Nickel incorporated on the hafnium site in a-Hf16.67Si16.67O66.67 (site-averaged, E_F at VBM, μ from fcc Ni and hcp Hf) was studied in r2SCAN (remark: the same calculation in HSE06 failed its lab check; a learned potential made the glass), where its defect formation energy E_f in the -1 charge state equals 10.58 eV, its defect formation energy E_f in the -2 charge state equals 12.19 eV and its defect formation energy E_f in the -3 charge state equals 16.50 eV.